Computed values

- BaMgNa₂O₈P₂ in P-3, No. 147: diffusion Monte Carlo on cohesion (with LDA's fixed nodes, against r2SCAN) cohesive energy correction ΔE_coh from diffusion quantum Monte Carlo 0.01 eV per atom
- gamma-CuI in F-43m: r2SCAN meta-GGA enthalpy of formation -0.19 eV per atom [measured: formation enthalpy = -68.2 kJ/mol, or -0.353 eV/atom (298 K)]